First-principles data

Formula  Symmetry  Case  Functional  Principal ¹³C hyperfine coupling constant of smallest magnitude [MHz]  ¹³C hyperfine tensor eigenvalue with the second-largest absolute value [MHz]  A(¹³C) principal value (largest in magnitude) [MHz]  Core spin-polarisation contribution to the ¹³C Fermi contact term [MHz]
4H-SiC  -  vanadium replacing silicon complexed with magnesium replacing silicon, 4H polytype, charge 0, spin 1/2, on the hexagonal site of Si and the quasi-cubic site of Si, about C1 symmetry, nucleus: C with 3 Si at 1.85 to 1.86 Å and 1 Mg at 2.16 Å, with the most spin  hybrid DFT (HSE06)  -3.33  -3.53  131  -51.9
C  Fd-3m  Ru on C's site, charge -1, spin 1/2, about C3v symmetry, nucleus: C with 3 C at 1.49 to 1.51 Å and 1 Ru at 1.83 Å, 1.83 Å from the atom with the most spin, mean of 3 alike  hybrid DFT (HSE06)  1.34  -4.38  -5.46  -1.28